Simulation summary

CdIn4P4Se (R3m), n-type conduction; HSE06 + SOC; Seebeck coefficient S at T = 900 K and doping concentration 1e+18 cm⁻³ -341 uV/K; Seebeck coefficient S at T = 900 K and doping concentration 1e+19 cm⁻³ -162 uV/K
TeO2 (C2/c); r2SCAN+rVV10; average on-site force constant of Te 399 N/m; average on-site force constant of O 218 N/m